Simulation summary

tetragonal Ti2Al3 (space group P4/m) by PBEsol → DOS within ~0.4 eV of EF 0.620 states/eV per atom
rock-salt NpP, Se at the P position, 6.25% Se by PBEsol → DOS within ~0.4 eV of EF 2.965 states/eV per atom, spin polarization P close to the Fermi level 84.78 %, total spin magnetic moment of the cell 57.84 μ_B, largest on-site spin moment 3.163 μ_B
NbS (space group P3m1), Zr substituting for Nb, 1 in 18 by MS1 → DOS within ~0.4 eV of EF 0.589 states/eV per atom
tetragonal HfZrIr4Zn2 (space group I-4m2) by TM → DOS within ~0.4 eV of EF 0.327 states/eV per atom
trigonal Sc3Ir2Ni (space group P-3m1), Ru at the Ir position (site 2 of 3), 1 in 12 by HSE06 → DOS within ~0.4 eV of EF 0.374 states/eV per atom
monoclinic La6GeTe3S2 (space group C2/m), Se at the Te position (site 2 of 2), 1 in 9 by r2SCAN → DOS within ~0.4 eV of EF 0.458 states/eV per atom
tetragonal Sc4As2PSe (space group P4/mmm) by PBEsol → DOS within ~0.4 eV of EF 0.248 states/eV per atom, G_VRH 62.62 GPa, Young's modulus E in the Hill approximation 154.6 GPa, highest Γ-point phonon frequency of the simulation cell 292.0 cm^-1, ΔH_mix relative to Sc4As3Se (Pm-3m) and Sc4P3Se (Pm-3m) 5.890 meV/atom, ν_VRH 0.234
Nb2TiC3 (space group C2/m) by PBEsol → DOS within ~0.4 eV of EF 0.336 states/eV per atom
tetragonal RhPt3Cu12 (space group P4/mmm) by r2SCAN → DOS within ~0.4 eV of EF 0.557 states/eV per atom
cubic Ba2SnBiO6 (space group Fm-3m), Pb at the Bi position, 1 in 4 by r2SCAN → DOS within ~0.4 eV of EF 0.088 states/eV per atom
tetragonal Pd9CuSn2 (space group P4/mmm), Ni at the Pd position (site 1 of 4), 1 in 18 by PBEsol → DOS within ~0.4 eV of EF 0.824 states/eV per atom, spin polarization P close to the Fermi level -11.18 %, total spin magnetic moment of the cell 1.47 μ_B, largest on-site spin moment 0.735 μ_B
cubic PdAl (space group P213), Cd at the Pd position, 1 in 32 by r²SCAN+rVV10 → DOS within ~0.4 eV of EF 0.188 states/eV per atom
rhombohedral CaY3Al8 (space group R3m), Ni at the Al position (site 3 of 4), 1 in 32 by HSE06 → DOS within ~0.4 eV of EF 0.462 states/eV per atom
Mg14NiSn (space group P-6m2), neutral C interstitial, 32-atom cell by AM05 (remark: doubtful: the cells may differ in a second way, such as a distortion that only some of them made, so their differences needn't come from the stated change) → DOS within ~0.4 eV of EF 0.382 states/eV per atom
tetragonal SrLaCu2Ga12 (space group I4/mmm) by r2SCAN → DOS within ~0.4 eV of EF 0.242 states/eV per atom, ΔH_mix relative to SrCuGa6 (P4/mmm) and LaCuGa6 (P4/mmm) 2.089 meV/atom
monoclinic Ca3Ag7Zn2 (space group C2/m) by HSE06 → DOS within ~0.4 eV of EF 0.409 states/eV per atom
CaRh6Ge3Sb (space group P-6m2) by r²SCAN+rVV10+SOC → DOS within ~0.4 eV of EF 0.381 states/eV per atom
trigonal TaCo2P2 (space group P-3m1), Te at the P position, 1 in 12 by r²SCAN+SOC → DOS within ~0.4 eV of EF 0.580 states/eV per atom
trigonal Ti2Pt3S5Se5 (space group P3m1) by v2-sregTM → DOS within ~0.4 eV of EF 0.247 states/eV per atom
NbO-type WN, O at the N position, 1 in 12 by HSE06 → DOS within ~0.4 eV of EF 0.208 states/eV per atom
monoclinic Ag5SnSe6 (space group C2/m), neutral Se antisite on the Ag site (site 2 of 3), 36-atom cell by r²SCAN+rVV10 → DOS within ~0.4 eV of EF 0.374 states/eV per atom
tetragonal YMn2Si2 (space group I4/mmm), Ga at the Si position, 5.56% Ga by PBEsol → DOS within ~0.4 eV of EF 0.633 states/eV per atom, spin polarization P close to the Fermi level -7.97 %
Y4Zn3Ga (space group R-3m) by HSE06 → DOS within ~0.4 eV of EF 0.579 states/eV per atom
delta-Pd2Al3, In at the Pd position, 1 in 18 by rev-vdW-DF2 → DOS within ~0.4 eV of EF 0.222 states/eV per atom
FeCoSn4 (space group I422) by PBEsol → DOS within ~0.4 eV of EF 0.763 states/eV per atom, spin polarization P close to the Fermi level -29.35 %, largest on-site spin moment 1.234 μ_B
cubic Sc2RuCo (space group Fm-3m), Mn at the Co position, 1 in 8 by LDA → DOS within ~0.4 eV of EF 0.730 states/eV per atom, spin polarization P close to the Fermi level -10.38 %, total spin magnetic moment of the cell 3.571 μ_B, largest on-site spin moment 3.094 μ_B
Ti2TaMo6 (space group C2/m) by HSE06 → DOS within ~0.4 eV of EF 0.673 states/eV per atom
trigonal Pt2AuZn7 (space group P3m1) by r²SCAN+rVV10 → DOS within ~0.4 eV of EF 0.284 states/eV per atom
monoclinic NbVMo8Si6 (space group C2), neutral Si monovacancy (next to 8 Mo and 2 Si), 32-atom cell by PBEsol → DOS within ~0.4 eV of EF 0.668 states/eV per atom
CrPd6In (space group Pmmm), Mg substituting for In, 1 in 4 by HSE06 → DOS within ~0.4 eV of EF 0.504 states/eV per atom, spin polarization P close to the Fermi level -20.94 %, total spin magnetic moment of the cell 2.023 μ_B, largest on-site spin moment 3.621 μ_B
monoclinic Sc6P2As3Sb (space group C2/m) by PBEsol → DOS within ~0.4 eV of EF 0.169 states/eV per atom, G_VRH 54.54 GPa, Young's modulus E in the Hill approximation 136.5 GPa, ν_VRH 0.251, longitudinal wave velocity of the polycrystalline aggregate 5.910 km s⁻¹, vt (polycrystal) 3.406 km s⁻¹
tetragonal Hf3ZrRh2 (space group P4mm), W at the Zr position, 1 in 4 by optB88-vdW → DOS within ~0.4 eV of EF 0.706 states/eV per atom